DFT results

crystal  symmetry  case  functional  remark  refractive index  n_max − n_min  lab value
DGG  Ia-3d  -  PBE+D3  of the electrons alone, at long wavelengths  2.04  0.000  -
magnesium silicide  Fm-3m  crystal structure from r2SCAN with D4 dispersion  r²SCAN  of the electrons alone, at long wavelengths  3.56  0.000  refractive index = 3.65
stibiocolumbite (NbSbO4)  -  -  LDA  of the electrons alone, at long wavelengths  2.55  0.0879  refractive index = 2.42 (stibiocolumbite, at 589 nm, least principal value)
chalcopyrite ZGP  I-42d  -  PBE0  of the electrons alone, at long wavelengths  3.07  0.0316  refractive index = 3.09 (chalcopyrite), size of the birefringence = 0.039 (single crystal, positive uniaxial)